First-principles data

compound  system  method  remark  result
baddeleyite (ZrO₂)  complex formed by nitrogen incorporated on the oxygen sublattice and lanthanum incorporated on the zirconium sublattice, charge -1, spin 1/2, on the O site with 4 Zr at a mean 2.21 Å, about C1 symmetry, nucleus: O with 4 Zr at 2.12 to 2.36 Å, 2.6 Å from the atom with the most spin  HSE06  this charge is never the stable one  principal ¹⁷O hyperfine value (smallest in size) -8.71 MHz; principal ¹⁷O hyperfine value (middle in size) -8.82 MHz; principal ¹⁷O hyperfine value (largest in size) -25.6 MHz; core-polarization part of the isotropic ¹⁷O hyperfine coupling 4.33 MHz
zirconium interfacial diffusion at the coincidence-lattice interface of Mo(110) against Ti-terminated TiN(111)  matched at 14:13 surface cells, rotated by 0.8°, TiN strained by 0.2% and -2.7%  r²SCAN  this method missed its lab check; an idealized interface  migration barrier of the pair of substitutional Zr and a vacancy on Mo sites (along [-111]) 1.88 eV; migration barrier of the pair of substitutional Zr and a vacancy on Mo sites (along [1-12]) 1.88 eV